At the DFT (PBEsol) level, the band of the Si-O stretch of O bonded to Hf and Si (mixed with the symmetric Hf-O stretch of O bonded to Hf and Si; motion of the slab's own bonds; the higher in wavenumber of 2 such; one mode per cell) at the reacting site before the step (O)2HfCl2* + H2O → (O)2HfCl(OH)* + HCl (earlier: HfCl4 binds at O-H and loses Cl as HCl, then the grafted group loses Cl as HCl to another O-H) on amorphous SiO2 with 4.1 OH/nm² (1.5 nm² cell) (remark: not checked against measurements; one small patch, and a learned potential made the glass; rough, from few k-points) shows an infrared intensity per cell, sum of the two in-plane polarizations of 290 km/mol.